DFT results

compound, case, theory, remark, log10 of the ZPE-corrected reverse rate constant in s⁻¹ at 125 °C, log10 of the ZPE-corrected reverse rate constant in s⁻¹ at 400 °C
"near-interface Si dangling bond (back bonds: 2 Si, 1 O) in Al2O3 on Si(001)", "0.6 Å into the Si from interface 2, the lower (001) face of Si against Al2O3, total charge +1, reaction: Si-H + H on an anion → bare Si + H2", HISS + transition-state theory with a kT/h prefactor, one path at one site in one model; the same calculation in HSE06 missed its lab check, 8.7, 10.6
"As• defect bonded to one each of Al, Ga and In near the Al2O3/In0.5Ga0.5As(001) (As-terminated) interface", "1.1 Å into the In0.5Ga0.5As from interface 1, the upper As-terminated (001) face of In0.5Ga0.5As against Al2O3, total charge 0, reaction: among the atoms of As• + HF, a step that breaks F-H and forms As-H", r2SCAN+rVV10 + transition-state theory with a kT/h prefactor, one path at one site in one model; a more direct path may be much lower; not checked against measurements, 4.5, 8.2
missing O atom near the interface of amorphous HfO2 with amorphous In3GaZn2O8, "1.2 Å into the amorphous HfO2 from interface 2, total charge +1, reaction: H in the O vacancy → the vacancy + H on a nearby anion", r2SCAN + transition-state theory with a kT/h prefactor, one path at one site in one model; the products have a lower arrangement; not checked against measurements, 10.9, 11.9
silicon dangling bond with two O back-bonds and one Si back-bond near the SiO2/Si(110) interface, "1.4 Å into the amorphous SiO2 from interface 1, total charge 0, reaction: Si-H + H2O → Si-OH + H2", r2SCAN + transition-state theory with a kT/h prefactor, one path at one site in one model; the products have a lower arrangement; not checked against measurements, -9.1, 0.1
missing O atom near the interface of amorphous Al2O3 with amorphous InGa3Zn2O8, "1.2 Å into the amorphous Al2O3 from interface 1, total charge 0, reaction: the O vacancy + H2 → 2 H on its cations", HSE06 + transition-state theory with a kT/h prefactor, one path at one site in one model; the products have a lower arrangement; not checked against measurements, 2.3, 6.9
an O vacancy near the interface of amorphous HfO2 on amorphous SiO2, "1.5 Å into the amorphous SiO2 from interface 1, total charge 0, reaction: the O vacancy + H2 → 2 H on its cations", r2SCAN+rVV10 + transition-state theory with a kT/h prefactor, one path at one site in one model; the H2 is bound to the site; not checked against measurements, 3.6, 7.6
an O vacancy near the interface of amorphous Al2O3 on amorphous InGaZnO4, "2.0 Å into the amorphous Al2O3 from interface 1, total charge +1, reaction: H in the O vacancy → the vacancy + H on a nearby anion", HISS + transition-state theory with a kT/h prefactor, one path at one site in one model; the products have a lower arrangement; not checked against measurements, 1.5, 6.4
V_O near the interface of orthorhombic Hf0.5Zr0.5O2 with its (100) face on amorphous SiO2, "1.8 Å into the amorphous SiO2 from interface 1, total charge 0, reaction: Si-Si + H2 → Si-H + H-Si", HISS + transition-state theory with a kT/h prefactor, one path at one site in one model; may include a change elsewhere in the stack; the products have a lower arrangement; not checked against measurements, -14.9, -3.3